First-principles data

1. W at the Σ11(113)[1-10] STGB in bcc Mo, 1.01 solute atoms/nm²: PBEsol (remark: the same calculation in r2SCAN missed its lab check; the solute's site lies off the boundary plane) minimum segregation energy over all sites, relative to the most stable bulk Mo site (negative if bound) 0.01 eV